Crystal	Space group	System	Functional	Remark	Result
amorphous InZnO_x (In/Zn = 1/1)	-	O atom (bonded to 2 In and 2 Zn at 1.93 to 2.26 Å), defect-free, melt-quenched sample 2	LAK on r²SCAN geometries	such values missed their lab check; a learned potential made the glass	electric quadrupole coupling constant C_Q of the O-17 nucleus 2.37 MHz
gas-phase dissociation Ni(CO)2(thf) → Ni(CO)(thf) + CO	-	thf: tetrahydrofuran	B2GP-PLYP-D3(BJ)//ωB97X-D3(BJ)	not checked against measurements	dissociation energy at 0 K 1.55 eV
SiH3CH2CHCH2 adsorbed on Si-terminated IrSi(011) (axes b < a < c)	-	-	optB88-vdW//rev-vdW-DF2	the same calculation in rev-vdW-DF2 missed its lab check; a pose with a barely broken bond is lower; some starts fell apart, so it may be short-lived	adsorbate binding energy (negative = attractive) -1.17 eV; formation energy referenced to gas-phase CH4, SiH4 and H2 1.83 eV
pristine (100) facet of Cu	-	ordered monolayer of the amine C4H11N (R-NH2 → RNH2*, R = butyl), coverage 4.51 molecules nm⁻², 2 per surface cell	BEEF-vdW on rev-vdW-DF2 geometries	this kind of calculation missed its lab check; such changes were mostly too negative; not every molecule is bonded to the surface	overlayer-induced change in work function ΔW -1.72 eV
Sb on Se's site in free-standing monolayer 1T-PtSe2	-	-	HSE06	a charge is only barely stable	favoured charge state q for E_F in the middle of the gap -1 e; maximum stable charge state 1 e; smallest stable q (signed) -1 e
am-InGaZnO4	-	Zn atom (neighbours O at 1.96, 2.08 and 2.12 Å; H at 1.62 Å; nearest metal Zn at 2.88 Å; 1.62 Å from the defect) at an O vacancy holding one H (charge -1; as H on metal; the missing O was bonded to 1 In, 1 Ga and 1 Zn; nearest metals Ga at 1.4 Å, In at 1.7 Å, Zn at 2.2 Å, Zn at 3.3 Å and In at 3.5 Å)	r²SCAN	such values missed their lab check; a learned potential made the glass; metals trap two of the electrons, and in HSE06 such forms are almost never as stable as charge +1	⁶⁷Zn quadrupole coupling constant (C_Q) 21.3 MHz; EFG asymmetry parameter η 0.12
gaseous NiI(NH2)	-	name: amidoiodonickel	CCSD(T)//ωB97X-D3(BJ)	not checked against measurements; a ground state's spin is unsure	adiabatic IP (cation undergoes rearrangement) 9.00 eV
[MoO4]²⁻(aq)	-	tetrahedral shape, 2S + 1 = 1	ωB97M-V/SMD//B3LYP-D4 with no outer waters	-	HOMO eigenvalue -9.638 eV; LUMO level (possibly a diffuse orbital) 1.028 eV; solvation free energy (continuum model) -935.3 kJ mol⁻¹; dipole moment relative to the centre of mass 0.01 D
CrB-type calcium monosilicide	-	(010)-oriented single crystal, current direction [001], completely diffuse boundary scattering at the surfaces	r²SCAN + a Boltzmann size-effect model	not checked against measurements; its bulk resistivity comes from a calculation that missed its lab check	film resistivity ρ at t = 5 nm, T = 295 K 34.9 uOhm cm; film resistivity ρ at t = 10 nm, T = 295 K 29.8 uOhm cm; film resistivity ρ at t = 20 nm, T = 295 K 26.9 uOhm cm
wurtzite GaN doped with 25% Fe on the cation sites	-	relaxed lattice parameters and positions (zero stress), one Ga36Fe12N48 SQS, no configurational averaging	r²SCAN+rVV10	an electronic state is unsure	density 5.822 g/cc
gaseous GeClI2	-	name: chlorodiiodogermyl radical	PBE0-D3(BJ)//ωB97X-D3(BJ)	not checked against measurements	vertical IE 8.60 eV; ionization energy (adiabatic) 7.88 eV; EA_ad 3.69 eV
O adatom overlayer on Pt(111)	-	cell cross-section 1.29 nm^2	rev-vdW-DF2	-	work function at a coverage of 0.8 per nm² 5.97 eV; mean Bader charge per adsorbate at 0.8 per nm² -0.70 e; work function at a coverage of 2.3 per nm² 6.02 eV; mean Bader charge per adsorbate at 2.3 per nm² -0.69 e; work function at a coverage of 4.7 per nm² 6.14 eV; mean Bader charge per adsorbate at 4.7 per nm² -0.69 e
O adatom on GaN(0001) with 0.75 ML NH2 and 0.25 ML NH3 (per top-layer Ga atom)	-	coverage of 0.95 × 10¹⁴ cm⁻²	RPBE-D3//r²SCAN+rVV10	not checked against measurements; the slab has an unscreened polarization field	electronic adsorption energy ΔE_ads, exothermic negative -2.90 eV; adsorption energy E_ads, with ½ E(O2) as the adsorbate reference -0.01 eV
TiO2 in non-crystalline form	-	reaction Ti-O + NH3 → Ti-NH2 + H-O of one molecule with one Ti-O bond, single site chosen for a low-energy product: bond length 1.79 Å, Ti under attack with 5 O neighbors, departing O with 2 Ti neighbors and a bond angle of 138°	rev-vdW-DF2 on r²SCAN+rVV10 geometries	not checked against measurements; a learned potential made the glass; other bonds change too; the search is unsure in glasses with a metal	relative energy ΔE of the reactant complex (free gas + empty glass = 0) -0.57 eV
structurally amorphous ZrN	-	melt-quench model, fixed atomic positions	r²SCAN + Kubo-Greenwood on PBEsol geometries	this method missed its lab check on glasses; the true value may be far higher, owing to localization; a learned potential made the glass	ρ_res 341 uOhm cm
butanal adsorbed on dried amorphous SiO2, with strained, exposed Si and 1.4 free OH per nm²	-	coverage 0.69 per nm², reacted: its O on 1 Si, 1 of its C on 1 O, inserted into a surface bond, and in the surface 1 Si-O bond opened	rev-vdW-DF2//r²SCAN+rVV10	the same calculation in r2SCAN+rVV10 missed its lab check; one small patch, and a learned potential made the glass; the surface is metastable, as it has a lower form; other products may be lower	adsorption energy with surface reaction, referenced to the gas-phase molecule (exothermic negative) -2.20 eV
elementary step cyclo[C(CHCH)CHCHCHCHCH]* → cyclo[C(CHC)CHCHCHCHCH]* + H* on the Ru(0001) surface	-	-	harmonic transition-state theory on rev-vdW-DF2	this method missed its lab check on barriers	decadic logarithm of the forward rate coefficient in s⁻¹ at 200 °C 10.4; decadic logarithm of the forward rate coefficient in s⁻¹ at 300 °C 10.9; decadic logarithm of the forward rate coefficient in s⁻¹ at 400 °C 11.2; log10 of the backward rate constant in site⁻¹ s⁻¹ at 300 °C and unit coverages 7.9
HfCd	P4/nmm	-	PBEsol + Boltzmann transport with electron-phonon scattering	the same calculation in r2SCAN missed its lab check on Hall coefficients for a constant mean free path; may not be converged; the phonons aren't converged	normal Hall coefficient at 295 K (low field along a, negative for n-type conduction) 7.32 ×10⁻¹⁰ m³/C; low-field ordinary Hall coefficient R_H at 295 K for B ∥ c 1.88 ×10⁻¹⁰ m³/C; direction-averaged initial slope dρ_H/dB of the ordinary Hall resistivity at 295 K (negative if electron-like) 5.51 ×10⁻¹⁰ m³/C; μ_Hall (295 K, e-ph scattering only, from direction-averaged quantities) 22 cm² V⁻¹ s⁻¹
solution reaction NH2OH + Mo(O)2(OH)(OMo(O)2(OH)) → Mo(O)2(OH)(ONH2) + Mo(O)2(OH)2 (solvent: water)	-	1 M in pure H2O, no dissociation, no explicit solvent waters	ωB97M-V/C-PCM//B3LYP-D4	checked against only a few measurements	free-energy change ΔG from reactants to products at 25 °C -34.0 kJ mol⁻¹
baddeleyite (zirconium(IV) oxide)	-	oxygen vacancy, 4-coordinate O site, mean O–Zr bond length 2.21 Å, spin-only moments 1 μB (charge +1) and 0 μB (charge 0), charge +1 in a higher-lying local minimum	DD-r²SCAN	such barriers missed their lab check, and real ones can be far lower	classical electron trapping barrier from configuration-coordinate potential energy curves, defect charge +1 before capture 0.31 eV; Marcus electron-capture barrier, q = +1 0.28 eV
wurtzite-structure GaN containing 25 at.% calcium and 12.5 at.% tantalum relative to total cations	-	relaxed lattice parameters and positions (zero stress), one Ga30Ca12Ta6N48 SQS, no configurational averaging	r²SCAN+rVV10	-	effective CN of N 3.4; mean bond length at N sites 1.987 Å
reaction NiCl* → Ni* + Cl* on Al/Ni-terminated NiAl(110) precovered with 7.5 Al(CH3) per nm²	-	cell cross-section 0.94 nm^2	rev-vdW-DF2	this method missed its lab check on clean surfaces' barriers; the barrier may be too high, as the path starts above the reactants' lowest state; the layer rearranges into a higher form than its reference, and a lower one may exist; a reactant or product has no intact minimum	transition-state destabilisation relative to the clean surface, both energies referenced to the gas (positive = less stable) 0.43 eV
gaseous HfCpH3⁺	-	doublet, rearranged, cation of: (cyclopentadienyl)trihydridohafnium	ωB97X-D3(BJ)	-	Hirshfeld atomic charge of Hf 0.80 e; Hirshfeld spin on Hf 0.73
monoclinic hafnium(IV) oxide	No. 14	complex formed by a nitrogen-for-oxygen substitution and an interstitial hydrogen atom, 3-coordinate O site, mean O–Hf bond length 2.08 Å, spin-only moments 1 μB (charge +3) and 0 μB (charge +2), charge +3 in a higher-lying local minimum	r²SCAN	it has rearranged away from the named sites; one charge is never the lowest (negative U); the pair isn't bound at some charges; one charge would lose its carrier to a band; the host also self-traps holes; from an extrapolated curve; such barriers missed their lab check, and real ones can be far lower	classical barrier to hole trapping by the defect in charge state +2, from configuration-coordinate curves 0.31 eV; hole capture barrier from Marcus theory (initial charge state +2) 0.32 eV
orthorhombic Hf0.5Zr0.5O2(100) on amorphous SiO2	-	O atom (bonded to 2 Hf at 2.05 to 2.13 Å and 1 Zr at 2.13 Å; 2.7 Å from the defect's centre; 5.6 Å into the orthorhombic Hf0.5Zr0.5O2 from the interface) at an O vacancy (charge 0; 3.0 Å into the orthorhombic Hf0.5Zr0.5O2 from the interface) in a stack	PBEsol ΔSCF on HSE06 geometries	atoms' shifts narrowly missed their lab check; one small model of the interface; the alloy is an ordered stand-in	core-level O 1s binding-energy shift (relative to the mean line inside the orthorhombic Hf0.5Zr0.5O2 without the defect) -0.04 eV; initial-state part of the O 1s shift (relative to the mean line inside the orthorhombic Hf0.5Zr0.5O2 without the defect) 0.11 eV; final-state contribution to the O 1s core-level shift relative to the average line inside defect-free orthorhombic Hf0.5Zr0.5O2 -0.15 eV
wurtzite-structure AlN containing 4.17 at.% magnesium and 4.17 at.% titanium relative to total cations	-	relaxed lattice parameters and positions (zero stress), one Al44Mg2Ti2N48 SQS, no configurational averaging	r²SCAN+rVV10	this method missed its lab check	high-frequency relative permittivity ε_∞ perpendicular to c 4.36; optical dielectric constant along the c-axis 4.60
gas-phase dissociation InH2(SMe) → InH2 + SMe	-	-	PBE0-D3(BJ)//ωB97X-D3(BJ)	not checked against measurements	dissociation energy at 0 K 3.04 eV
aqueous conversion of [Zn(C2H6O7P2)(H2O)4] (octahedral, singlet, ligand bound by 2 phosphoryl O, protonated at alcohol O and phosphoryl O ×2) to [Zn(C2H6O7P2)(H2O)3] (trigonal bipyramidal, singlet, ligand bound by 2 phosphoryl O, protonated at alcohol O and phosphoryl O ×2)	-	balanced by liquid water; ligand, in any protonation state: 1-hydroxyethane-1,1-diphosphonate	r²SCAN-D4/SMD//B3LYP-D4 with no outer waters	not checked against measurements	standard ΔG at 25 °C 1.1 kJ mol⁻¹
the gas-phase ion-pair formation e⁻ + Mo(EtCp)(NO) → Mo(EtCp)⁺ (rearranged) + NO⁻ + e⁻	-	-	B2GP-PLYP-D3(BJ)//ωB97X-D3(BJ)	not checked against measurements; a ground state's spin is unsure; spin-contaminated	thermochemical threshold E_th(0 K) 8.68 eV
amorphous mixed oxide of indium, gallium and zinc in the atomic proportions 3:1:2	-	O atom (bonded to 2 In and 2 Zn; 2.48 Å from the defect) at an O vacancy holding one H (charge -1; as H on metal; the missing O was bonded to 2 In, 1 Ga and 1 Zn; nearest metals Ga at 1.9 Å, Zn at 1.9 Å, In at 2.1 Å, In at 2.3 Å and In at 3.7 Å)	r²SCAN	not checked against measurements; a learned potential made the glass; metals trap two of the electrons, and in HSE06 such forms are almost never as stable as charge +1; without the cell's charged background, about 0.2 eV higher per unit of positive charge; with the core hole its sign may differ	initial-state contribution to the O 1s binding energy shift from the average over O atoms in the defect-free film -0.16 eV; O 1s binding energy shift in the initial-state approximation, relative to the same atom without the defect -0.04 eV
single NH3 molecule on freestanding graphene with a pore formed by removing one six-carbon ring and substituting N for the 6 edge atoms	-	-	r²SCAN+rVV10	r2SCAN+rVV10 missed its lab check on the few such cases measured; one such state, which may not be the lowest	energy relative to the free gas (dissociated and chemisorbed) 0.020 eV
gaseous AlCl3(PH3)	-	name: trichloro(phosphine)aluminium	ωB97M-V//ωB97X-D3(BJ)	-	Cl 3p character of the vertically ionized orbital 100 %; RMS radius of the vertically ionized orbital 2.3 Å